Computed values

formula & space group & case & theory & result \\
\hline
Rh2Al3 & P-3m1 & neutral Rh_i, 30-atom supercell & r2SCAN+SOC & near-Fermi-level density of states (DOS, window half-width ≈ 0.4 eV) 0.371 states/eV per atom \\
Fe2Pt5Ni5 & C2/m & neutral V_Ni (next to 4 Ni and 8 Pt), 36-atom supercell & GGA-PBEsol & near-Fermi-level density of states (DOS, window half-width ≈ 0.4 eV) 1.216 states/eV per atom; spin polarization near the Fermi level -29.54 %; total spin magnetic moment of the cell 31.08 Bohr magnetons; largest atomic spin magnetic moment 2.984 Bohr magnetons \\
Nb2Rh3Ni3 & Pmmm & - & r²SCAN & near-Fermi-level density of states (DOS, window half-width ≈ 0.4 eV) 0.604 states/eV per atom \\
LaInAl & P-6m2 & - & r²SCAN & near-Fermi-level density of states (DOS, window half-width ≈ 0.4 eV) 0.490 states/eV per atom \\